Crystal  Space group  Case  Method  Remark  Result
5-layer WSe₂ with AbA BaB AcA BaB AbA stacking  -  sites lettered from the bottom, anions in capitals  r2SCAN+rVV10  not checked against measurements  CBM energy at 0.53 of the distance from Γ to K, referenced to the top-surface vacuum level -3.812 eV; contribution of layer 1 from the bottom to the conduction band minimum 12 %; contribution of layer 2 from the bottom to the conduction band minimum 26 %; contribution of layer 3 from the bottom to the conduction band minimum 23 %; contribution of layer 4 from the bottom to the conduction band minimum 26 %; contribution of layer 5 from the bottom to the conduction band minimum 12 %
dimerized Si(100) (2×1) fully covered by OH/H pairs, one per dimer, with the OH groups in line along one side of the row  -  Hf atom (in C12H33HfN4; bonded to 4 N, and to O of the surface) of reacted Hf(NEtMe)4 (turned into C12H33HfN4 (with H from the slab, on O)), coverage 0.42 per nm²  PBEsol ΔSCF on r2SCAN+rVV10 geometries  its lab check passed, but had no case like this; its calibration, in a metal, may not carry over; other products may be lower; less sure, as electrons probably drifted into a level that the hole pulls down; less sure for a transition metal in a compound  Hf 4f7/2 BE (vs. E_vac of the adsorbate-free surface, one-point calibration to experiment) 19.72 eV
Pca2₁ Hf₀.₅Zr₀.₅O₂ with 6.25% La on cation sites, compensated by vacancies on 1.56% of O sites  -  stress-free, one quasi-random Hf15Zr15La2O63 cell, single domain, axis 1 the long one and 3 along the polarization as counted from fluorite  HSE06  not checked against measurements  stiffness matrix element C11 328 GPa; stiffness matrix element C22 374 GPa; stiffness matrix element C33 377 GPa; stiffness matrix element C23 124 GPa; stiffness matrix element C13 98 GPa; stiffness matrix element C12 126 GPa
initially bare bixbyite In2O3(111), after adsorbing 13.5 H per nm²  -  1.78 nm² cell  r2SCAN+rVV10  a rebuilt layer, which a real surface needn't reach; electrons probably enter the slab's conduction band, so it's sensitive to the cell and method; from a provisional projection  H-O ICOHP (avg.), added H attached to 1 O -9.40 eV; ICOBI-derived mean bond order of H–O bonds formed by added H having 1 O in the first coordination shell 0.80
amorphous InGaZnO4 of low density (5.24 g/cm³)  -  11 non-hydroxyl O atoms (those within 4 Å of the defect) at interstitial H (charge +1; as a hydroxyl; nearest metals Ga at 2.5 Å, Zn at 2.5 Å, Zn at 2.9 Å, In at 3.1 Å and In at 3.4 Å)  r²SCAN  not checked against measurements; a learned potential made the glass; without the cell's charged background, about 0.2 eV higher per unit of positive charge  average initial-state O 1s BE shift vs. the same atoms in the defect-free cell -0.05 eV
amorphous HfO₂ surface with an OH density of 6.7 nm⁻²  -  reaction C3H9OSi* + H2 → C3H10OSi + H* at a full inhibitor layer of (dimethylamino)trimethylsilane (bound by SiMe3(NMe2) + H* → SiC3H9* + C2H7N; 2.5 per nm²), 1.19 nm² cell, gas at 10 Pa  transition-state theory on ωB97M-V//r2SCAN+rVV10  r2SCAN+rVV10 missed its lab check on layers' densities and losses; one patch of a glass that a learned potential made  log10 of the net turnover frequency in s⁻¹ at 150 °C, neglecting competing reactions -17.9; log10 of the net turnover frequency in s⁻¹ at 250 °C, neglecting competing reactions -14.1; log10 of the net turnover frequency in s⁻¹ at 350 °C, neglecting competing reactions -11.6; log10 of the net turnover frequency in s⁻¹ at 450 °C, neglecting competing reactions -9.7
adsorbed SiH on the (211) surface of rhodium  -  1.07 nm² cell  RPBE//rev-vdW-DF2  lies above a mixture of thinner and denser layers in rev-vdW-DF2  integral formation energy per adsorbate at 13.1 nm⁻², SiH₄(g)/H₂(g) references -1.16 eV
gas-phase dissociative electron attachment e⁻ + AsH(OMe) → As(OMe) + H⁻  -  -  r2SCAN-D4//ωB97X-D3(BJ)  not checked against measurements  0 K thermochemical threshold energy 2.15 eV
the aqueous cleavage of the Si-Si bond of Si(OH)2-Si on an edge of a ten-atom cage cut from silicon and capped with H, as on a (100) face (a cluster model of silicon) by HF  -  3 further explicit waters, etchant at 1 mol/L, associative path  LC-ωPBE-D3(BJ)/SMD//B3LYP-D4  this method missed its lab check; the vibrations don't confirm a saddle  G(TS2) − G(separated reactants) for the Si–Si bond-breaking step at 25 °C 78.9 kJ/mol
adsorbate-free Co(0001)  -  P atom (in PH2; bonded to 2 H, and to 3 Co of the surface) of reacted PH3 (split into PH2 (on Co) and H (on Co)), coverage 1.19 per nm²  PBEsol ΔSCF on r2SCAN+rVV10 geometries  not checked against measurements; other products may be lower  ΔE_B(P 2p3/2) relative to P bound to 3 H in PH₃(g), with the adsorbate-free work function φ added to the Fermi-referenced E_B -2.37 eV
gaseous NbBr3  -  name: niobium tribromide  ωB97M-V//ωB97X-D3(BJ)  -  Nb 4d component of the MO hosting the attached electron after geometry relaxation of the anion 82 %; Br 4p component of the MO hosting the attached electron after geometry relaxation of the anion 14 %; proportion of the added electron's orbital lying outside the occupied shells of the free atoms at the optimized anion geometry 4 %; r_rms (added-electron orbital, anion at its optimized geometry) 1.6 Å
reaction Pt(CH3)3Cp(g) + 2 SiH3Cl(g) → PtSi(s) + CpH(g) + SiCl2(g) + 3/2 C2H4(g) + 4 H2(g)  -  -  r2SCAN+rVV10//rev-vdW-DF2  this method missed its lab check, putting depositions too far uphill  electronic contribution to the reaction energy 0.54 eV; reaction free energy ΔG(T = 200 °C, p_i = 1 bar for each gas) -2.49 eV; reaction free energy ΔG(T = 300 °C, p_i = 1 bar for each gas) -3.03 eV; reaction free energy ΔG(T = 400 °C, p_i = 1 bar for each gas) -3.57 eV
cubic Cu (copper)  Fm3̄m  surface step with line direction [11̄0] on the (110) plane, unreconstructed, one layer high, from the vicinal (3 3 -1) surface with terraces 5.3 Å wide  RPBE on rescaled PBEsol geometries  the same calculation in r2SCAN+rVV10 missed its lab check  E_step per period along the step 1 meV; ledge energy per unit length 0.4 meV/Å
pristine m-WO₃(001)  -  ordered monolayer of the amine C18H39N (R-NH2 → RNH2*, R = octadecyl), 3.69 molecules per nm², 2 per cell  r2SCAN+rVV10 on rev-vdW-DF2 geometries  not checked against measurements  ΔE_rxn per molecule (vs uncoated surface + gas, negative if favourable) -3.07 eV
SiGe (space group F-43m) doped with 7.3×10²⁰ cm⁻³ Sb occupying 3.12% of the Si sublattice  -  ordered alloy, periodic array of neutral dopants, at the undoped r2SCAN lattice, no spin-orbit coupling  r²SCAN  not checked against measurements  Fermi energy above the conduction band edge for jellium doping of the pure host to the same electron density 0.234 eV
gas-phase reaction Hf(tBu)(NMe2)3 → HfH(NMe2)3 + Me2C=CH2  -  -  PBE0-D3(BJ)  not checked against measurements  molar enthalpy of reaction, Δ_rH_m, at 298 K 96.2 kJ/mol; entropy of reaction at 298 K and 1 bar 180 J/(mol K)
a single Cu adatom on Ru(0001) with Ag in a quarter of its top layer  -  -  r2SCAN+rVV10  this method missed its lab check on metal adatoms; the slab's magnetism may be an artefact; the added element's arrangement is assumed  E_ads (vs. isolated atom, negative = bound) -3.626 eV
the gas-phase dissociation FeH(CO)4 → FeH(CO)3 + CO  -  -  B2GP-PLYP-D3(BJ)//ωB97X-D3(BJ)  not checked against measurements  bond strength (BDE, 0 K) 1.99 eV
hexagonal Laves phase ReBe₂  -  -  PBEsol + Boltzmann transport  the same calculation in r2SCAN missed its lab check  electrical resistivity due to phonon scattering at 295 K, current along a 16.7 micro-ohm cm; electron-phonon resistivity at 295 K along [001] 11.5 micro-ohm cm; directionally averaged electron-phonon resistivity at 295 K 14.5 micro-ohm cm
freestanding (001)-oriented brookite (Pbca) TiO₂ film 6 cation layers thick  -  indexed on a 9.2 × 5.4 × 5.1 Å cell, with 2 × (O replaced by NH) on each face per 50 Å² cell  PBEsol on r2SCAN+rVV10 geometries  not checked against measurements; sensitive to the arrangement of H  abs(E_vac(top face) − E_vac(bottom face)) 0.01 eV
bare GaN (101̄0) substrate  -  surface N atom (bonded to 3 Ga, and to In of the adsorbate; level with the adsorbate-free surface's top heavy atom) beside reacted InMe3 (split into CH3In (on Ga and N), CH3 (on N) and CH3 (on Ga)), coverage 1.01 per nm²  r2SCAN+rVV10  other products may be lower  minimum N–Ga bond length 1.84 Å; distance from N to its farthest bonded Ga neighbor 1.97 Å; surface–adsorbate N–In bond length 2.26 Å
graphite(0001)  -  one impact of a neutral 42 eV Ar atom, incident along the normal, aimed at a point 0.1 Å from the highest C atom, on a line that passes 0.10 Å from C at the top and 1.36 Å from C at the top, slab at 0 K  r2SCAN molecular dynamics  one trajectory, not a mean  final kinetic energy of the remaining atoms after 160 fs 16.36 eV; change in potential energy ΔU at the end of the trajectory, t = 160 fs 11.24 eV; time-integrated power lost through damping to the surrounding solid at the end of the 160 fs trajectory 5.49 eV
amorphous ternary oxide containing indium and zinc in a mole ratio of 1 to 2  -  O atom (bonded to 1 In and 3 Zn; to 1 In and 2 Zn without the defect; 3.37 Å from the defect) at interstitial H (charge +1; as a hydroxyl; nearest metals Zn at 2.4 Å, Zn at 2.6 Å, Zn at 2.6 Å, In at 2.7 Å and Zn at 2.8 Å)  r²SCAN  not checked against measurements; a learned potential made the glass; without the cell's charged background, about 0.2 eV higher per unit of positive charge; with the core hole its sign may differ  initial-state ΔBE(O 1s) vs. the O mean in the defect-free film 0.07 eV; initial-state chemical shift of the O 1s XPS binding energy from the same atom's defect-free value 0.47 eV
C₂H₅(a) → CH₃CH(a) + H(a) on IrAl(110)-Al/Ir  -  -  rev-vdW-DF2  this method missed its lab check  activation energy (E_a) relative to the adsorbed reactant state 0.46 eV
thermal atomic layer deposition of Ir on Ir(111) using IrH(CO)₄, CH₃CH₂I and H₂, pulsed in that order  -  doses: 10 Pa for 2 s then 100 Pa for 10 s then 100 Pa for 10 s, with 5 s purges  a mean-field microkinetic model on RPBE//rev-vdW-DF2 (worse than guessing on published processes)  this model missed its lab check; the model has no sink for the precursor's carbon, so any that stays limits growth  minimum temperature of the ALD window, scanned from 50 to 400 °C 50 °C
bare NiAl (110) substrate  -  Br atom (bonded to Ti, and to Al of the surface; one of 4 alike) of intact adsorbed TiBr4, coverage 1.08 per nm²  PBEsol ΔSCF on r2SCAN+rVV10 geometries  its lab check passed, but had no case like this  Fermi-referenced Br 3d5/2 XPS binding energy calibrated to a single measured peak 69.03 eV
gas-phase reaction Si(NMe2)3(StBu) → Si(NMe2)3 + StBu  -  -  CCSD(T)//PBE0-D3(BJ)  not checked against measurements  bond dissociation enthalpy (BDE) at 298 K 377.7 kJ/mol
first-order saddle point on the gas-phase ligand-exchange pathway from SiHCl₃ + AlH₃ to SiH₂Cl₂ + AlH₂Cl  -  singlet path  ωB97X-D3(BJ)  -  forming Al–Cl bond length 2.42 Å; MBO(Al···Cl) for the bond being formed 0.42
gas-phase reaction Y(MeCp)3 + NH3 → Y(MeCp)2(NH2) + MeCpH  -  -  transition-state theory on ωB97M-V//PBE0-D3(BJ)  not checked against measurements; the saddle lies below the separated products; the barrier from the reactants' complex may be much higher  log10 of the effective first-order rate constant in s⁻¹ for 100 Pa of coreactant at 200 °C -4.2; log10 of the effective first-order rate constant in s⁻¹ for 100 Pa of coreactant at 300 °C -2.9; log10 of the effective first-order rate constant in s⁻¹ for 100 Pa of coreactant at 400 °C -2.0
reaction [Sc(H₂O)₇]³⁺ + SO₄²⁻ ⇌ [Sc(SO₄)(H₂O)₅]⁺ + 2 H₂O in aqueous solution  -  ligand, in any protonation state: sulfate  ωB97M-V/SMD//B3LYP-D4 with no outer waters  this method missed its lab check; the method's mean absolute error on like measurements is 8.1 log units  decadic logarithm of the complexation constant at 25 °C 18.3; standard Gibbs energy of reaction (Δ_rG°) at 25 °C -104.3 kJ/mol
adsorbed MoOCl₄ + adsorbed H → adsorbed MoOCl₃ + adsorbed HCl on Si-terminated Mo₅Si₃(110)  -  -  harmonic transition-state theory on optB88-vdW//rev-vdW-DF2  the same calculation in rev-vdW-DF2 missed its lab check on barriers  log10 of the forward reaction rate per site in s⁻¹ at unit coverages and 200 °C -7.7; log10 of the forward reaction rate per site in s⁻¹ at unit coverages and 300 °C -3.9; log10 of the forward reaction rate per site in s⁻¹ at unit coverages and 400 °C -1.2
LaF3(0001)  -  reaction La* + 3 F* + Hacnac(g) → La vacancy + LaF2(acnac)(g) + HF(g) (acnac = 4-iminopent-2-en-2-olate) at a top La atom (originally bonded to 9 F), 1.33 nm² cell  HSE06-D3(BJ)//r2SCAN+rVV10  r2SCAN+rVV10 missed its lab check on which materials etch  ΔE_overall per atom removed 5.79 eV